First-principles data

Crystal; System; Theory; Remark; C_Q (e²qQ/h) of ¹⁷O [MHz]
underdense amorphous InGaZnO4 of density 4.75 g/cm³; O atom (bonded to 1 Ga and 2 Zn at 1.81 to 1.99 Å), no defects, quench #1; HSE06 on r2SCAN geometries; "such values missed their lab check; a learned potential made the glass"; 4.52